Simulation summary

The point defect V_Zn in wurtzite zinc oxide (charge +1, spin 3/2, about C3v symmetry, nucleus: Zn with 4 O at 1.91 to 2.00 Å, 3.29 Å from the atom with the most spin, mean of 3 alike) was studied in DD-PBE0 on HSE06 geometries (remark: the isotropic part lacks core polarization), where its a_iso(⁶⁷Zn) equals -1.89 MHz and its axial component (A∥ − A_iso)/2 of the ⁶⁷Zn hyperfine tensor equals -0.18 MHz. the reaction MoHCp2* → MoH(Cp)* + (Cp)* on Mo(321) was studied in optB88-vdW//rev-vdW-DF2 (remark: this method puts whole depositions too far uphill), where its reaction energy with each species adsorbed separately equals -0.72 eV. An In atom (bonded to 5 O and 1 H; to 6 O without the defect; 2.24 Å from the defect) at interstitial H (charge -1; as H on metal; nearest metals Ga at 1.6 Å, In at 2.2 Å, Zn at 3.2 Å, Zn at 3.3 Å and Zn at 3.3 Å) in a-InGaZnO (In:Ga:Zn = 3:1:2) was studied in LAK on r2SCAN geometries (remark: such values missed their lab check, which had only other elements; a learned potential made the glass; usually not the lowest form at this charge), where its ¹¹⁵In nuclear quadrupole coupling constant (C_Q) equals -235 MHz. HfCl4 adsorbed on a full inhibitor layer of aniline (bound by aniline → C6H6N* + ½ H2; 1.9 per nm²), less one molecule per cell, on clean ruthenium (0001) surface (surface cell area 1.57 nm², p = 10 Pa) was studied in transition-state theory on r2SCAN+rVV10 (remark: not checked against measurements; with estimated vibrations), where its common logarithm of the fraction of sites occupied by the intact molecule at equilibrium at 250 °C, disregarding reactions equals 0.0. a lone Pt adatom on H/Si(111) with every first-layer Si atom bearing one H was studied in HSE06//r2SCAN+rVV10 (remark: the same calculation in r2SCAN+rVV10 missed its lab check on barriers; it lies within the top layers, so is no ordinary adatom), where its minimum activation energy for surface diffusion by hopping equals 0.788 eV. a polycrystalline C11b WSi2 interconnect line with no liner (trench aspect ratio (depth:width) of 2, 295 K, walls fully diffuse, grain size = linewidth) was studied in r2SCAN + a Boltzmann-Landauer line model (remark: not checked against measurements; some of the line model's inputs missed their lab checks; the comparison may favor copper; the grain boundaries' resistance may depend on the cell; the grain boundaries' resistance may not be converged; another form of a grain boundary would change it), where its resistance normalized to a Cu line with a 2 nm liner at 10 nm trench width equals 10.8, its resistance normalized to a Cu line with a 2 nm liner at 20 nm trench width equals 16.4 and its resistance normalized to a Cu line with a 2 nm liner at 50 nm trench width equals 16.3. An O atom (bonded to 1 In, 1 Ga and 1 Zn at 1.86 to 2.06 Å) in a-InGaZnO₄ (cooling rate 270 K/ps) (defect-free, melt-quenched sample 2) was studied in r2SCAN (remark: such values missed their lab check; a learned potential made the glass), where its NQCC C_Q for ¹⁷O equals 3.82 MHz and its EFG asymmetry parameter η equals 0.25. Within scalar-relativistic r2SCAN, a single gas-phase pair of neutral Ca and Rh atoms (lowest state identified, negative values mean the rhodium end is negative) is found to have a dipole moment at a separation of 2 Å of -3.57 D. Ir on Si's site in alpha-quartz SiO2 (space group P3221) (net spin 2 μB at charge -1 and 1 μB at charge -2) was studied in HISS, where its mass-weighted atomic displacement between the relaxed -1 and -2 charge states equals 3.24 amu^½ Å and its largest atomic displacement between the -1 and -2 charge states equals 0.39 Å. Within harmonic transition-state theory on r2SCAN+rVV10//rev-vdW-DF2, the reaction Co(CH3CH(CH2)NC(CH3)NCH(CH3)CH3)(iPr-amd)* → Co(iPr-amd)* + CH3CH(CH2)NC(CH3)NCH(CH3)CH3* on Al/Co-terminated CoAl(110) (iPr-amd: N,N'-diisopropylacetamidinate) (remark: the same calculation in rev-vdW-DF2 missed its lab check on barriers; the energy of spin polarization is rev-vdW-DF2's; the program warned about an electronic state; the slab's lower magnetic state isn't used) is found to have a log₁₀ of the forward rate constant kf (s⁻¹) at 200 °C of 4.9, a log₁₀ of the forward rate constant kf (s⁻¹) at 300 °C of 6.2, a log₁₀ of the forward rate constant kf (s⁻¹) at 400 °C of 7.1 and a base-10 logarithm of the per-site reverse rate constant in s⁻¹ at 300 °C and unit coverages of -5.0. aqueous [VOCl2(OH)(H2O)2] (octahedral, singlet) was studied in B3LYP-D4/C-PCM with 12 explicit outer waters (remark: a species may have a lower form), where its V–Cl bond length (avg.) equals 2.357 Å, its mean bond length ⟨V–O_oxo⟩ equals 1.577 Å, its average vanadium–hydroxide bond distance equals 1.738 Å, its mean bond length ⟨V–Ow⟩ equals 2.190 Å, its number of hydrogen bonds accepted from the solute by outer-shell water molecules equals 5 and its number of hydrogen bonds accepted from outer-sphere water molecules equals 2. H atom loss from gaseous CF₃CH₂OH upon electron attachment, with rearrangement of the CF₃CHOH⁻ fragment (parent molecule: 2,2,2-trifluoroethanol) was studied in ωB97M-V//ωB97X-D3(BJ) (remark: not checked against measurements), where its 0 K thermochemical limit for the reaction equals 1.71 eV. Within HSE06 on r2SCAN geometries, an O atom (of a hydroxyl; neighbours In at 2.20 Å (which has 5 O), In at 2.24 Å (6 O), In at 2.35 Å (6 O); H at 0.990 Å; 0.99 Å from the defect) at interstitial H (charge -1; as a hydroxyl; nearest metals In at 2.6 Å, In at 2.7 Å, In at 2.8 Å, In at 2.9 Å and In at 3.0 Å) in In₂O₃ in the amorphous state (remark: such values missed their lab check; a learned potential made the glass; metals trap two of the electrons, and in HSE06 such forms are almost never as stable as charge +1; includes a lasting rearrangement of the glass) is found to have a NQCC C_Q for ¹⁷O of -4.69 MHz and an EFG asymmetry parameter η of 0.47. MgCp2 adsorbed on Si0.5Ge0.5(100)-(2×1), with one H on each dimer atom (coverage 0.82 per nm², intact) was studied in r2SCAN+rVV10 (remark: one random arrangement of the alloy), where its adsorption-induced deformation energy of the surface equals 0.00 eV, its molecular deformation energy on adsorption equals 0.00 eV, its interaction energy of the deformed adsorbate and surface equals -0.49 eV and its non-local van der Waals contribution to the adsorption energy equals -0.39 eV. Within B2GP-PLYP-D3(BJ)//ωB97X-D3(BJ), gaseous Ru(allyl)⁻ (singlet, anion of: (allyl)ruthenium) (remark: a ground state's spin is unsure; lacks the spin-orbit correction) is found to have a singlet–triplet splitting ΔEST (triplet minus singlet, no ZPE) of 0.02 eV and a ΔEel (quintet − singlet) of 0.53 eV. Within optB86b-vdW, a bilayer of α-In2Se3 (fourfold side down) on α-In2Se3 (fourfold side up) in AcBbA CbBaC stacking (sites lettered from the bottom, anions in capitals) (remark: not checked against measurements; sensitive to the choice of valence shells) is found to have an energy relative to AcBbA BaAcB stacking of -9.87 meV per unit cell and a van der Waals gap (distance between facing atomic planes) of 2.958 Å. The point defect Auᵢ in beta-silicon nitride (space group P6₃/m) (charge -1, atom: Si with 4 N at 1.73 to 1.74 Å, 4.0 Å from the defect) was studied in HSE06 ΔSCF on r2SCAN geometries (remark: such values missed their lab check; the frozen core may make Si's shifts 10 to 20% too large), where its EB(Si 2p) − EB(Si 2p, perfect crystal) equals -0.42 eV. tetragonal (P42/nmc) HfO2 with Ce on 6.25% of the cation sites (clamped to the polar phase's (111) plane at -2% biaxial strain, in its own lowest orientation, one quasi-random Hf30Ce2O64 cell) was studied in HSE06 on r2SCAN+rVV10 geometries (remark: the same calculation in r2SCAN+rVV10 missed its lab check; the tetragonal cell is distorted, and is tetragonal only on average), where its energy relative to the polar orthorhombic Pca2_1 film equals 2.3 meV per formula unit. Within r2SCAN, Si on Co's site paired with one Co vacancy in CoSi2 (space group Fm-3m) (remark: not checked against measurements; the vibrations may not be converged with the k-points) is found to have a Vineyard attempt frequency of 4.0 THz. Within r2SCAN, decohesion between adjacent (311) planes in MgAl₂O₄ (magnesium aluminate) (space group Fd3̄m) (spinel structure) (remark: this method missed its lab check; may depend on the slab's thickness; leaves out plastic flow and lattice trapping) is found to have a Griffith K_Ic for the least tough crack-front direction of 1.08 MPa m^0.5 and a highest mode-I Griffith critical stress intensity KG among all crack-front directions of 1.13 MPa m^0.5. Within transition-state theory on r2SCAN+rVV10, the reaction Ru(EtCp)2 → C14H17Ru* + H* (by C-H scission; Ru(EtCp)2 = bis(ethylcyclopentadienyl)ruthenium) at a full inhibitor layer of butanethiol (bound by BuSH → C4H9S* + ½ H2; 6.1 per nm²) on clean cobalt (0001) surface (surface cell area 1.47 nm², p = 10 Pa) (remark: not checked against measurements; a surface atom is drawn up, over an unknown barrier; from a constrained structure, not a true saddle; the final products' energy is unknown; with estimated vibrations) is found to have a log10 of the site-normalised net rate (s⁻¹) at 150 °C, parallel reactions not considered of -52.4, a log10 of the site-normalised net rate (s⁻¹) at 250 °C, parallel reactions not considered of -42.7 and a log10 of the site-normalised net rate (s⁻¹) at 350 °C, parallel reactions not considered of -36.0. the complex formed between MoOCl₄ and Si(NH₂)(OSiH₃)₃ in the gas phase before they react to yield MoO(NH₂)Cl₃ and SiCl(OSiH₃)₃ (singlet; second reactant: a molecular model of an amino group on oxide; surface modeled: silicon oxynitride) was studied in PBE0-D3(BJ)//ωB97X-D3(BJ) (remark: not checked against measurements), where its H − H(separated reactants) at 298 K equals -81.2 kJ mol⁻¹. An O atom (bonded to 2 In and 2 Zn; 3.45 Å from the defect) at an O vacancy holding one H (charge -1; as H on metal; the missing O was bonded to 1 Ga and 2 Zn; nearest metals In at 1.6 Å, In at 1.8 Å, Zn at 1.9 Å, Zn at 3.5 Å and In at 3.6 Å) in a-InGaZnO (In:Ga:Zn = 5:1:3) was studied in r2SCAN (remark: not checked against measurements; a learned potential made the glass; it may ionize in a larger cell; metals trap two of the electrons, and in HSE06 such forms are almost never as stable as charge +1; without the cell's charged background, about 0.2 eV higher per unit of positive charge; with the core hole its sign may differ), where its initial-state oxygen 1s core-electron binding energy minus its mean value in the film without defects equals -0.38 eV and its initial-state chemical shift of the O 1s XPS binding energy from the same atom's defect-free value equals -0.73 eV. The point defect W_Zr in Zr (zirconium) (space group P6₃/mmc) was studied in r2SCAN (remark: not checked against measurements), where its E_sol(W) vs. bulk W equals 1.58 eV.